Simulation summary

- Pt2Si in I4/mmm, freestanding 3.08 nm (001) film, conduction along [010] at 300 K, decomposed by atomic-sphere projection, 21 layers of atoms, each face ending in silicon: DFT-r2SCAN fraction of the ballistic conductance carried by surface states (more than 75% of their weight within 5 Å of the surface) 0.0 %
- NbAs in I41md, free-standing 4.12 nm thick (001) film, 28 atomic layers, unlike faces with the top one Nb-terminated, 300 K, current along the more conductive in-plane <100> axis, by projection on atomic spheres: DFT-r2SCAN (remark: magnetic here, unlike the bulk, perhaps spuriously; very sensitive to the Fermi level) fraction of the ballistic conductance carried by surface states (more than 75% of their weight within 5 Å of the surface) 35 %